Crystal  Space group  Case  Functional  Remark  Result
TiPtSi  Pnma  neutral Pt vacancy, 24-atom cell  HSE06  -  theoretical E$_{LUMO}$ − E$_{HOMO}$ 0.061 eV
Sn3GeSi2  Cm  neutral Sn vacancy (site 3 of 6), 36-atom cell  LAK  -  theoretical E$_{LUMO}$ − E$_{HOMO}$ 0.000 eV
Ca$_2$AuZn$_2$As$_3$  P6$_3$/mmc  -  PBEsol+D3(BJ)  -  theoretical E$_{LUMO}$ − E$_{HOMO}$ 0.000 eV
silicon  C2/m  -  WC  -  theoretical E$_{LUMO}$ − E$_{HOMO}$ 0.175 eV
Ba$_5$P$_4$  Cmce  La$_{Ba}$ (14-fold site), site fraction 1/20  DD-r2SCANH  -  theoretical E$_{LUMO}$ − E$_{HOMO}$ 0.748 eV; net spin magnetic moment per cell 1 μ_B; largest atomic spin magnetic moment 0.270 μ_B
YTiSi2O7  C2  -  HSE06  -  theoretical E$_{LUMO}$ − E$_{HOMO}$ 3.270 eV; largest atomic spin magnetic moment 0.774 μ_B
Mg3NiO4  Cmmm  neutral Mg vacancy (site 1 of 2), 32-atom cell  HSE06  -  theoretical E$_{LUMO}$ − E$_{HOMO}$ 0.214 eV; net spin magnetic moment per cell 6 μ_B; largest atomic spin magnetic moment 1.683 μ_B
Ga3AlP3Sb  R3m  neutral Sb vacancy, 32-atom cell  HSE06  doubtful: the moment doesn't fit the electron count, so bands are partly filled on this k-mesh  theoretical E$_{LUMO}$ − E$_{HOMO}$ 0.000 eV; net spin magnetic moment per cell 0.500 μ_B; largest atomic spin magnetic moment 0.113 μ_B